First-principles data

AM05 predicts that Mn4HgO5 [I4/m, No. 87] (ferromagnetic) has a computed band gap of 0.0 eV.

r2SCAN predicts that γ-cesium lead iodide [Pnma, No. 62] has an incompressibility of 13 GPa. In the lab, CsPbI3 (Pnma) shows a bulk modulus of 27.7 GPa (orthorhombic Pnma, 298 K, synchrotron XRD).

PBEsol+SOC predicts that lanthanum ferrite [R-3c, No. 167] has a net spin moment of 0.6 μ_B/atom. In experiments on LaFeO3 (orthorhombic perovskite, Pnma), the saturation moment per atom is 0.0088 μB (single crystal, in a saturating field, weak ferromagnetic moment of canted antiferromagnet).

PBEsol+DMFT gives HfTiVSe6 [Cm, No. 8] (+1.5% axial strain in the [010] direction) a maximum PM-phase persistent d-shell moment of 1.244 μ_B, a maximum equal-time d-shell moment of 2.067 μ_B and a quasiparticle mass enhancement 1/Z of 1.899.

PBEsol gives Cu4ZnHgSn2Se6Te2 [Cm, No. 8] (-1.5% axial strain in the [010] direction) a computed band gap of 0.0 eV.

MACE-MPA-0 (machine-learned potential) gives V6CrGe [Pm-3] (remark: without LO-TO splitting) a highest Γ-point phonon frequency of 181 cm-1.

rVV10 gives C6H3F5O3Se [P-1, No. 2] (remark: without LO-TO splitting) a highest Γ-point phonon frequency of 3244 cm-1.

MACE-MPA-0 (machine-learned potential) gives Mg4GaPb [Fd-3m, No. 227] a formation energy from the elements of -0.1 eV per atom.